First-principles data

When C2/m NbAs2(001) on Pmc21 AlGaN2(010) [wurtzite (10-10)] is calculated with r²SCAN+rVV10, the shortest distance across is 2.03 Å and the interface dipole is -0.517 eV.
When tetragonal TaO2(100) on top of cubic CaO(100) is calculated with r²SCAN+rVV10, the shortest distance across is 2.46 Å and the interface dipole is 0.343 eV.
We ran r²SCAN+rVV10 on tetragonal Mo3B2(100) on top of zinc-blende BeTe(110) and found that its shortest distance across is 1.92 Å and its interface dipole is -0.797 eV.
When delafossite PtCoO2(0001) on top of cubic GaP(111)B is calculated with r²SCAN+rVV10, the shortest distance across is 2.25 Å and the interface dipole is -0.581 eV.